{"formula": "4H-carborundum", "case": "Re_{Si} center, on the 2b site with 4 C neighbours at a mean 1.89 Å", "xc": "DD-RSH-CAM", "lowest charge state that is stable [e]": -1}
{"formula": "the gas-phase reaction TaF5 + H2 → TaHF4 + HF", "xc": "r²SCAN-D4//PBE0-D3(BJ)", "remark": "not checked against measurements; the saddle lies below the separated products", "one-step barrier height in enthalpy at 298 K with respect to the free reactants [kJ/mol]": 142.5}
{"formula": "α-aluminium oxide", "case": "Si_{Al}-V_{O} complex, charge -2, spin 1/2, about C1 symmetry, nucleus: O with 4 Al at 1.85 to 1.97 Å, 2.96 Å from the atom with the most spin", "xc": "DD-PBE0 on HSE06 geometries", "isotropic ¹⁷O HFCC [MHz]": -33.2, "anisotropic part b of the ¹⁷O hyperfine interaction (A∥ = a_iso + 2b) [MHz]": -3.14, "¹⁷O quadrupolar coupling constant C_Q [MHz]": 1.89, "∫(ρ↑ − ρ↓) dV over the atom's Voronoi cell [electrons]": 0.033}
{"formula": "bare TiN(100) vs. amorphous SiO₂ (4.1 OH nm⁻²)", "case": "initial uptake of tricarbonyl(trimethylenemethane)ruthenium after the inhibitor methanethiol (100 Pa; a full layer wherever it stays), precursor at 10 Pa", "xc": "transition-state theory on r²SCAN+rVV10 (no better than guessing on published processes)", "remark": "this method missed its lab check on sticking probabilities; first steps on ideal surfaces, not a film's selectivity; one patch of a glass that a learned potential made; the limits are for a further step that takes 1 s or no time; the reference surface relaxed to a lower form; the slab has a lower form; this approach missed its lab check on selectivity; uptake on TiN(100) is rough", "lower limit of log10 of the uptake rate on TiN(100) over that on SiO₂ at 150 °C": -16.5, "lower limit of log10 of the uptake rate on TiN(100) over that on SiO₂ at 250 °C": -13.5, "lower limit of log10 of the uptake rate on TiN(100) over that on SiO₂ at 350 °C": -11.4, "upper limit of the common logarithm of the ratio of the uptake rate on the (100) surface of TiN to that on SiO₂ at 150 °C": -12.9, "upper limit of the common logarithm of the ratio of the uptake rate on the (100) surface of TiN to that on SiO₂ at 250 °C": -9.1, "upper limit of the common logarithm of the ratio of the uptake rate on the (100) surface of TiN to that on SiO₂ at 350 °C": -5.7}
{"formula": "amorphous Ga-Zn mixed oxide with a molar Ga-to-Zn ratio of 2:1", "case": "O vacancy (charge +1; the missing O was bonded to 3 Ga; nearest metals Ga at 1.6 Å, Ga at 1.9 Å, Ga at 2.2 Å, Zn at 3.4 Å and Ga at 3.5 Å)", "xc": "DFT-r2SCAN", "remark": "not checked against measurements; a learned potential made the glass; this form is never the stable one in HSE06", "root-mean-square width of the entire electron spin resonance spectrum arising from indium, gallium and hydrogen hyperfine interactions [mT]": 52.4, "square root of the second central moment of the full EPR spectrum due to In, Ga and H hyperfine interactions without the nucleus contributing most [mT]": 9.5, "spin participation number divided by the number of atoms in the cell (N ≈ 170)": 0.049}
{"formula": "ScAl₇N₈", "sg": "Cm", "case": "Ni_{Al} center, an ordered alloy, on the 2a site with 4 N neighbours at a mean 1.91 Å", "xc": "DFT-r2SCAN", "remark": "this charge state isn't settled", "net atomic charge of Ni from Bader analysis, defect charge state +2 [e]": 1.19, "net atomic charge of Ni from Bader analysis, defect charge state +1 [e]": 1.19}
{"formula": "indium(III) nitride", "case": "Mgᵢ center", "xc": "r²SCAN with HSE06 band edges", "remark": "a further charge may be stable; a lower state may be missing; this method missed its lab check", "highest thermodynamically stable charge state [e]": 2, "lowest charge state that is stable [e]": 0.00}
{"formula": "carbon", "sg": "P6₃/mmc", "case": "graphitic structure, in tension along [2-1-10], other stresses relaxed", "xc": "r²SCAN+rVV10", "remark": "this method missed its lab check", "ideal strength in tension (first peak of the true stress vs. strain curve) [GPa]": 121.2, "ideal strength to Young's modulus ratio": 0.113}
{"formula": "amorphous In-Zn mixed oxide with a molar In-to-Zn ratio of 1:5", "case": "Zn atom (bonded to 3 O; to 4 O without the defect; 2.83 Å from the defect) at an O vacancy holding two H (charge +2; as one H on metal and a hydroxyl; the missing O was bonded to 1 In and 3 Zn; nearest metals Zn at 1.9 Å, Zn at 2.2 Å, In at 2.3 Å, Zn at 2.8 Å and Zn at 3.1 Å)", "xc": "DFT-r2SCAN", "remark": "such values missed their lab check; a learned potential made the glass", "⁶⁷Zn C_Q [MHz]": 45.9, "quadrupole asymmetry parameter η": 0.51}
{"formula": "bond-breaking step that turns adsorbed CH₃NH₂ into adsorbed CH₂NH₂ plus hydrogen adatom on Co/Si-terminated CoSi₂(110)", "xc": "r²SCAN+rVV10//rev-vdW-DF2", "remark": "the same calculation in rev-vdW-DF2 missed its lab check", "transition-state energy relative to the adsorbed reactant [eV]": 1.08, "E_a,app (from the gas-phase reactant) [eV]": -0.25}
{"formula": "amorphous InGaZnO4 (cooled at 270 K/ps)", "case": "O atom (bonded to 2 In, 1 Ga and 1 Zn; 3.73 Å from the defect) at interstitial H (charge +1; as a hydroxyl; nearest metals Ga at 2.3 Å, Zn at 2.5 Å, Zn at 2.6 Å, Ga at 2.6 Å and Zn at 2.8 Å)", "xc": "DFT-r2SCAN", "remark": "such values missed their lab check; a learned potential made the glass; includes a lasting rearrangement of the glass", "NQCC C_Q for ¹⁷O [MHz]": 2.97, "quadrupole asymmetry parameter η": 0.56}
{"formula": "B2 ScRh", "sg": "Pm3̄m", "case": "r2SCAN structure", "xc": "DFT-PBEsol", "ballistic-limit conductance per cross-sectional area, current crossing the (001) plane [×10¹⁵ S/m²]": 0.446, "ballistic-limit conductance per cross-sectional area, current crossing the (110) plane [×10¹⁵ S/m²]": 0.465, "ballistic-limit conductance per cross-sectional area, current crossing the (111) plane [×10¹⁵ S/m²]": 0.471}